B2 CuSc by r²SCAN => average DOS within approximately ±0.2 eV of the Fermi level 0.651 states/eV per atom, mean Fermi speed 5.240 10⁵ m/s